{"formula": "orthorhombic BiCuSe2", "sg": "Pnma", "xc": "r²SCAN+rVV10", "dE_g/dP [meV/GPa]": -23.1, "computed change in band gap per unit volumetric strain [eV]": 1.19, "K [GPa]": 51.3}
{"formula": "triclinic C11H12N4O3S", "sg": "P-1", "xc": "r²SCAN+rVV10", "dE_g/dP [meV/GPa]": -106, "computed change in band gap per unit volumetric strain [eV]": 1.56, "computed logarithmic volume derivative of the minimum direct bandgap [eV]": 1.57, "K [GPa]": 14.8}
{"formula": "orthorhombic LaMg2MnN4", "sg": "Pmn21", "xc": "DFT (r2SCAN)", "dE_g/dP [meV/GPa]": 5.8, "computed change in band gap per unit volumetric strain [eV]": -0.69, "computed logarithmic volume derivative of the minimum direct bandgap [eV]": -1.23, "d ln M/d ln V": 0.29, "K [GPa]": 120}
{"formula": "orthorhombic BaYAgSe2S", "sg": "Cmcm", "xc": "r²SCAN+rVV10", "dE_g/dP [meV/GPa]": -36.9, "computed change in band gap per unit volumetric strain [eV]": 2.01, "computed logarithmic volume derivative of the minimum direct bandgap [eV]": 0.58, "K [GPa]": 54.4}
{"formula": "monoclinic FeSO3·3H2O", "sg": "P21/c", "xc": "r²SCAN+U+rVV10", "dE_g/dP [meV/GPa]": -13.6, "computed change in band gap per unit volumetric strain [eV]": 0.53, "computed logarithmic volume derivative of the minimum direct bandgap [eV]": 0.31, "d ln M/d ln V": 0.01, "K [GPa]": 38.9}
{"formula": "monoclinic strontium hafnium sulfide (SrHfS3)", "sg": "C2/m", "xc": "DFT (r2SCAN)", "dE_g/dP [meV/GPa]": -23.2, "computed change in band gap per unit volumetric strain [eV]": 0.94, "computed logarithmic volume derivative of the minimum direct bandgap [eV]": 1.13, "K [GPa]": 40.5}
{"formula": "MgIn2CrF6", "sg": "I4/mmm", "xc": "r²SCAN+U", "dE_g/dP [meV/GPa]": -29.4, "computed change in band gap per unit volumetric strain [eV]": 2.19, "computed logarithmic volume derivative of the minimum direct bandgap [eV]": 2.19, "d ln M/d ln V": 0.01, "K [GPa]": 74.6}
{"formula": "Co2SiO4", "sg": "Fd-3m", "xc": "r²SCAN+U", "dE_g/dP [meV/GPa]": -10.4, "computed change in band gap per unit volumetric strain [eV]": 2.21, "computed logarithmic volume derivative of the minimum direct bandgap [eV]": 2.21, "d ln M/d ln V": 0.00, "K [GPa]": 212, "experiment": "bulk modulus 210 GPa (γ (spinel), isothermal)"}